When NiS$_{4}$ (P2/m) is calculated with r²SCAN+rVV10, the E$_{form}$ is -0.18 eV atom⁻¹. We ran HSE on TaMgRbO$_{4}$ (P2$_{1}$/m) and found that its theoretical smallest direct gap is 4.93 eV, its D$_{calc}$ is 5.39 g cm⁻³ and its energy relative to competing phases is 63 meV atom⁻¹.